Simulation summary

compound  symmetry  theory  colour parameter L*  color coordinate a*  CIE b*  CIELAB chroma
orthorhombic SnPtNd  No. 62  DFT (r2SCAN)  71  3  1  4
Ca2Ni4PdAs3  P-4m2  DFT (r2SCAN)  78  2  5  6
tetragonal Cu4Ni2Y  No. 139  DFT (r2SCAN)  79  1  3  4
hexagonal Rh9Ti3Y3Si2  No. 189  DFT (r2SCAN)  77  0.00  1  1
tetragonal AlMoHf2  No. 123  DFT (r2SCAN)  75  -1  -5  5
tetragonal PbPd2Sm2  No. 127  DFT (r2SCAN)  74  3  -5  6
WNi12Ge3  P4/mmm  DFT (r2SCAN)  83  1  4  4
tetragonal CrVTi  No. 107  DFT (r2SCAN)  77  2  1  2
orthorhombic Ba2GeSi3  No. 69  DFT (r2SCAN)  70  6  3  6
cubic Rh7Ti4Si6  No. 229  DFT (r2SCAN)  78  -3  4  4
orthorhombic PdRhNiTa  No. 47  DFT (r2SCAN)  83  0.00  0.00  0.00
tetragonal SnZnIr  No. 129  DFT (r2SCAN)  73  -1  0.00  1
orthorhombic AuBaGe2  No. 63  DFT (r2SCAN)  71  -5  8  9
orthorhombic IrSr2P  No. 38  r²SCAN+rVV10  71  0.00  0.00  0.00
Ba7Ge3N2  Cmmm  DFT (r2SCAN)  71  0.00  -1  1
Cu2PtS4  Imma  DFT (r2SCAN)  71  1  -3  3
tetragonal PtPd3  No. 139  DFT (r2SCAN)  88  1  3  4
orthorhombic Ni4ScSi  No. 65  DFT (r2SCAN)  80  2  5  6
cubic Pa3CeK4O12  No. 229  DFT (r2SCAN)  38  -1  -11  11
Sc6Mg2CS  Fm-3m  DFT (r2SCAN)  76  1  4  4
Cr2AlC  R-3m  DFT (r2SCAN)  77  6  8  10
hexagonal InIrTb  No. 189  DFT (r2SCAN)  74  4  -4  6
tetragonal Al7AgBa2  No. 115  DFT (r2SCAN)  81  1  -1  1
tetragonal Ni6BaAs2  No. 123  DFT (r2SCAN)  80  1  10  10
orthorhombic InAu6Zr  No. 25  DFT (r2SCAN)  80  3  1  3
orthorhombic ZnMg2La3  No. 65  DFT (r2SCAN)  82  -1  1  2
orthorhombic Al5Mg7Sr  No. 44  DFT (r2SCAN)  91  0.00  0.00  0.00
tetragonal Bi4Pt2Sr  No. 136  r²SCAN+rVV10  80  0.00  6  6
tetragonal Co2ZrSi2  No. 139  DFT (r2SCAN)  73  1  3  4
tetragonal Ta2ZrN  No. 129  DFT (r2SCAN)  78  2  3  4
orthorhombic MgLa3O  No. 65  r²SCAN+rVV10  84  -2  5  5
cubic PdTe  No. 225  DFT (r2SCAN)  93  -7  36  37